{"compound": "SnSi4C2Ge3", "space_group": "Cm", "method": "optB88-vdW", "remark": "doubtful: it includes the strain energy of another functional's geometry", "E_f [eV per atom]": 0.2}
{"compound": "Ba2NbRuO6", "space_group": "Fm-3m", "method": "PBEsol", "remark": "doubtful: it includes the strain energy of another functional's geometry", "E_f [eV per atom]": -2.5}
{"compound": "NbMoN2", "space_group": "P-3m1", "method": "LDA", "remark": "doubtful: it includes the strain energy of another functional's geometry", "E_f [eV per atom]": -1.1}
{"compound": "Ge2BiSb3Te8", "space_group": "Cm", "method": "LDA", "remark": "doubtful: it includes the strain energy of another functional's geometry", "E_f [eV per atom]": 0.0}
{"compound": "PbCuO2", "space_group": "P4/nmm", "method": "LAK", "remark": "doubtful: it includes the strain energy of another functional's geometry", "E_f [eV per atom]": -1.1}
{"compound": "orthorhombic SiS2", "method": "PET-OMAD-S (machine-learned potential)", "remark": "doubtful: it includes the strain energy of another functional's geometry", "E_f [eV per atom]": -0.7, "experiment": "formation enthalpy = -250.6 kJ/mol (298 K)"}
{"compound": "AlB3P4", "space_group": "C2/m", "method": "PBE+D3(BJ)", "E_f [eV per atom]": 0.0}
{"compound": "Ba2FeNbO6", "space_group": "Fm-3m", "method": "PBEsol", "E_f [eV per atom]": -2.6}
{"compound": "B2 RuZr", "space_group": "Pm-3m", "method": "r2SCAN", "E_f [eV per atom]": -0.7, "experiment": "formation enthalpy = -150 kJ/mol (calorimetry)"}
{"compound": "In4GaAlAs6", "space_group": "P3m1", "method": "r2SCAN", "E_f [eV per atom]": -0.4}
{"compound": "PtPdNi2Si4", "space_group": "Pm", "method": "PBE", "E_f [eV per atom]": -0.5}
{"compound": "BaFe2PAs", "space_group": "I4mm", "method": "PBEsol", "E_f [eV per atom]": -0.7}
{"compound": "FeRu", "space_group": "Fd-3m", "method": "PET-OMat-S (machine-learned potential)", "remark": "not the ground state", "E_f [eV per atom]": 0.2}
{"compound": "Sn2Pb2Se3Te", "space_group": "P4/mmm", "method": "WC", "remark": "doubtful: it includes the strain energy of another functional's geometry", "E_f [eV per atom]": -0.4}
{"compound": "Ge2Sc2S5", "system": "sheet", "method": "r2SCAN", "remark": "doubtful: it includes the strain energy of another functional's geometry", "E_f [eV per atom]": -1.3}
{"compound": "Sn5Ge3", "space_group": "P-43m", "method": "LDA", "E_f [eV per atom]": 0.0}